DFT results

formula & space group & case & method & remark & result \\
\hline
calcium peroxide & Immm & (100) plane strained biaxially by -2.25%, remaining dimensions unchanged & DSH & - & calculated smallest direct gap 6.975 eV \\
LiIn3Mn4Sn4 & I4mm & - & DFT-PBEsol & - & Voigt-Reuss-Hill Poisson ratio ν_VRH 0.253; speed of sound (longitudinal, polycrystalline) 3.430 km s⁻¹; polycrystalline transverse sound velocity 1.972 km s⁻¹; elastic-constant Debye temperature TD 241.7 K \\
ordered MgS0.2Te0.8 & I-4 & - & DFT-PBEsol & - & elastic tensor component C13 34.79 GPa; elastic tensor component C33 49.20 GPa; elastic tensor component C44 18.12 GPa; Voigt-Reuss-Hill Poisson ratio ν_VRH 0.356; speed of sound (longitudinal, polycrystalline) 3.978 km s⁻¹; polycrystalline transverse sound velocity 1.882 km s⁻¹ \\
Al2In2AsSb3 & C2 & - & DFT-PBEsol & - & hole effective mass (harmonic mean over directions) 0.080 m_e; Hill shear modulus 26.37 GPa; Hill-averaged Young's modulus 67.57 GPa; highest Γ-point phonon frequency of the simulation cell 326.3 cm^-1; mixing enthalpy with respect to I-42m In4AsSb3 and I-42m Al4AsSb3 0.406 meV atom⁻¹; Voigt-Reuss-Hill Poisson ratio ν_VRH 0.281 \\
Al2Se5 & I4/m & +1% biaxial strain in the (001) plane & DFT (r2SCAN) & without LO-TO splitting & highest-frequency Γ mode without LO–TO splitting 417 cm^-1 \\
BaSr2Mg & P4/mmm & in the unit cell of BaSr2Zn & BLYP & - & calculated band gap Eg 0.00 eV \\
ordered Zn0.5Hg0.5S0.25Se0.25Te0.5 & Fmm2 & - & DFT (LDA) & - & ΔEf -0.36 eV per atom \\
VRu5 & Cmmm & - & MACE-MPA-0 (machine-learned potential) & - & bulk modulus K 285 GPa \\
In4AsBi3 & R3m & - & SevenNet-l3i5 (machine-learned potential) & - & mean atomic volume 37.7 Å3/atom \\
LaRhGe3 & I4mm & in the unit cell of LaCoGe3 & optB88-vdW & - & near-Fermi-level density of states (DOS, window half-width ≈ 0.2 eV) 0.307 states/eV per atom \\
LaPt2As2 & I4/mmm & - & DFT (r2SCAN) & - & density ρ 11.14 g/cm³; ⟨dNN⟩ 2.679 Å; unit cell dimension a 4.595 Å; mean distance between the lanthanum site and the 18 closest atoms 3.422 Å \\
BeZnSi2Sb4 & I-4 & - & DFT (r2SCAN) & - & bulk modulus K 60 GPa \\
Ba3Hf2O7 & I4/mmm & (100) biaxial strain, ε = -1.5% & DFT-PBEsol & - & lowest zone-center optical phonon frequency (negative if imaginary) 61.43 cm^-1; average high-frequency dielectric constant 4.591; zero-frequency electronic refractive index (directional average) 2.143 \\
ordered Hg0.25Zn0.75S0.25Te0.75 & P3m1 & (10-10) biaxial strain, ε = +1.6% & Stillinger-Weber (force field) & - & mean atomic volume 27.5 Å3/atom \\
AlB4N5 & Imm2 & pressurized to 12 GPa & PET-OMat-S (machine-learned potential) & - & mean atomic volume 6.5 Å3/atom \\
In4N3P & Cm & - & N12 & - & mean atomic volume 17.5 Å3/atom \\